Q: What does r2SCAN give for polar orthorhombic HfO2 (space group 29) with cation-site Nd at 6.25% and compensating O vacancies on 1.56% of the O sublattice (zero stress, single Hf30Nd2O63 SQS, homogeneous polarization switching via the tetragonal phase) (remark: the same calculation in r2SCAN+rVV10 missed its lab check; the tetragonal structure is distorted; real films switch at far lower fields)?
A: The intrinsic coercive field from the path's steepest slope (forward) is 18.1 MV/cm and the intrinsic coercive field from the path's steepest slope (backward) is 13.3 MV/cm.

Q: What does PBEsol give for the band of the rock of NH2 bonded to Si (3 modes per cell) at the reacting site before the step N-H* + HfCp(NMe2)3 → N-Hf(C5H5)(NMe2)2* + HNMe2 on β-Si3N4(0001) with 6.0 NH2/nm² and 6.0 NH/nm² (1.5 nm² surface cell) (remark: such values missed their lab check in r2SCAN+rVV10)?
A: The harmonic wavenumber (intensity-weighted mean) is 869 cm-1.

Q: What does HSE06 on r²SCAN geometries give for an O atom (bonded to 1 In, 1 Ga and 2 Zn; 3.58 Å from the defect) at interstitial H (charge -1; as H on metal; nearest metals Ga at 1.7 Å, In at 1.9 Å, Zn at 2.7 Å, In at 3.1 Å and Zn at 3.2 Å) in a-InGaZnO (In:Ga:Zn = 1:1:2) (remark: such values missed their lab check; a learned potential made the glass; usually not the lowest form at this charge)?
A: The quadrupole coupling C_Q of ¹⁷O is 2.73 MHz.

Task: estimate the r²SCAN+rVV10 result for PH3 adsorbed on pristine Si0.5Ge0.5(100) with tilted dimers in a p(2×2) arrangement (surface cell area 1.22 nm²) (remark: one random arrangement of the alloy).
Answer: change in the cell's dipole moment on adsorption (positive if its positive end points outward) 0.47 e Å, zero-point correction to the adsorption energy 0.09 eV and harmonic entropy of adsorption (250 °C, 1 bar) -140 J/(mol K)

Q: What does harmonic transition-state theory on rev-vdW-DF2 give for the reaction Al(acac)(CH3)* → Al(acac)* + CH3* on Ni(111) (acac: acetylacetonate) (remark: this method missed its lab check on barriers; the barrier may be too low, as DFT didn't follow the whole path)?
A: The log10 of the forward rate constant in s⁻¹ (200 °C) is 2.9, the log10 of the forward rate constant in s⁻¹ (300 °C) is 4.6, the log10 of the forward rate constant in s⁻¹ (400 °C) is 5.7 and the log10 of the backward rate constant in s⁻¹ (300 °C, per site at unit coverages) is 4.0.

Q: What does r²SCAN+rVV10 on rescaled rev-vdW-DF2 geometries give for S-doped Cu(100) (one substitutional S in the topmost layer) (S displaced from the lattice site after relaxation) (remark: the same calculation in rev-vdW-DF2 missed its lab check on pure metals)?
A: The substitution energy (S taken from gaseous H2S minus H2, Cu returned to solid Cu) is -1.21 eV and the segregation energy (from the like site 5.4 Å deep, negative if this site is favored) is -1.87 eV.

Task: estimate the DD-PBE0 result for N on O's site in amorphous In-Ga-Zn oxide (In:Ga:Zn = 2:1:2) (at an O site originally bonded to Zn at 1.97 Å, In at 2.04 Å, In at 2.09 Å) (remark: a learned potential made the glass; not checked against measurements, and a related check on crystals missed; one site in one model).
Answer: transition level below conduction band (+1/-1) 0.80 eV and transition level above valence band (+1/-1) 2.42 eV

Task: estimate the ωB97M-V//ωB97X-D3(BJ) result for the gas-phase dissociation TiCl(OMe)2⁻ → TiCl(OMe)⁻ + OCH3 (remark: not checked against measurements; unsure, as CCSD(T) disagrees; a ground state's spin is unsure).
Answer: dissociation energy at 0 K 4.17 eV

Task: estimate the a mean-field microkinetic model on optB88-vdW//rev-vdW-DF2 (worse than guessing on published processes) result for thermally driven ALD of NiSi by successive exposure of the mixed nickel/silicon-terminated NiSi(111) surface to Ni(tmeda)Cl2, Si2Cl6 and H2 (doses: 10 Pa for 2 s then 100 Pa for 10 s then 100 Pa for 10 s, with 5 s purges, tmeda: tetramethylethylenediamine) (remark: this model missed its lab check; growth from the precursor alone may be false; the model has no sink for the precursor's carbon, so any that stays limits growth; some by-products' volatility is assumed; no growth of NiSi; that may be false, as this functional puts deposition too far uphill; not yet steady).
Answer: net Ni growth per cycle (100 °C) 0.00 atoms/nm² and net Si growth per cycle (100 °C) 0.00 atoms/nm²

Task: estimate the rev-vdW-DF2//r²SCAN+rVV10 result for the reaction O-H* + HfCp2Cl2 → O-Hf(C5H5)Cl2* + CpH (HfCp2Cl2 = dichlorobis(cyclopentadienyl)hafnium) on methylated amorphous SiO2 (a model of SiOCH), with 2.8 Si-CH3 and 1.4 OH per nm² (1.45 nm² cell) (remark: not checked against measurements; one patch of a glass that a learned potential made; the slab may have a lower form).
Answer: reaction energy (from the separated reactants to the adsorbed products) -0.79 eV, reaction energy (from the separated reactants to the separated products) -0.48 eV, reaction energy (from the separated reactants to the separated products, with the surface annealed) -0.60 eV and desorption energy of the gaseous product 0.31 eV

Q: What does rev-vdW-DF2 give for the reaction H2* → 2 H* on Si-terminated TiSi(210) (axes b < c < a) (remark: this method missed its lab check)?
A: The activation barrier from the adsorbed reactant is 0.64 eV and the energy of the transition state relative to the gas-phase reactant is 0.25 eV.

Q: What does LAK give for epsilon-TiH2 (after r2SCAN structural relaxation)?
A: The mean Fermi velocity is 3.45 ×10⁵ m/s.

Task: estimate the RPBE//r²SCAN+rVV10 result for the reaction SiH3* → SiH* + H2(g) (elimination from an adsorbed fragment; the group's H leaves with one of its own H atoms) at two bonded surface atoms (Ge-SiH3 and Ge-H) on otherwise hydrogen-terminated Ge(110) surface (1.36 nm² supercell) (remark: not checked against measurements).
Answer: reaction energy (to the separated products) 1.54 eV, reaction energy (to the adsorbed products, before desorption) 1.58 eV and desorption energy of the gaseous product -0.04 eV

Task: estimate the r²SCAN-D4//ωB97X-D3(BJ) result for the gas-phase dissociative electron attachment e⁻ + GaF → Ga + F⁻ (remark: not checked against measurements).
Answer: thermochemical threshold energy at 0 K 2.70 eV

Task: estimate the r2SCAN result for the Co_i defect in TiB2 (P6/mmm).
Answer: Bader charge of Co -0.39 e, magnetic moment of Co 0.0 μB, relaxation volume 15.5 Å³, shortest Co-Ti distance 1.89 Å and shortest Co-B distance 1.90 Å

Task: estimate the r2SCAN result for CoSi2 (Fm-3m) (remark: not checked against measurements).
Answer: bulk ballistic conductance per area at 300 K (along [10-1]) 0.799 ×10¹⁵ S/m²